{"formula": "a free-standing (001) film of 6 cation layers cut from antipolar orthorhombic (Pbca) ZrO2", "case": "indexed on a 10.1 × 5.3 × 5.1 Å cell, bare, doped with 1 La for Zr and 1 interstitial H per 53 Å² cell, dopants in the outermost cation layer", "xc": "PBEsol on r2SCAN+rVV10 geometries", "remark": "the same calculation in r2SCAN+rVV10 missed its lab check; includes a lasting rearrangement of the host; includes a rearrangement of a face with the dopants in the middle", "segregation energy from the film's middle (negative if favorable) [eV per La]": -2.254}